Simulation summary

We ran r2SCAN on GaAlSSe2 (Cc) (-4.5% biaxial strain in the (001) plane) and found that its strain energy is 31.24 meV per atom and its mean in-plane normal stress in the tension-positive convention is -5.219 GPa. When trigonal Al4In2P3As3 (P3m1, #156) (+2% biaxial (0001) strain at constant perpendicular cell length) is calculated with PBEsol, the strain energy is 9.727 meV per atom and the mean in-plane normal stress in the tension-positive convention is 3.210 GPa. We ran rVV10 on monoclinic Pt2SnHfSe8 (P2/m, #10) (-1.2% strain applied along the [100] axis) and found that its strain energy is 0.921 meV per atom and its uniaxial normal stress (compression negative) is -0.998 GPa. We ran MS2 on orthorhombic AlCsSeS (Ama2, #40) (+1% strain applied along the [001] axis) and found that its strain energy is 0.007 meV per atom and its uniaxial normal stress (compression negative) is 0.107 GPa.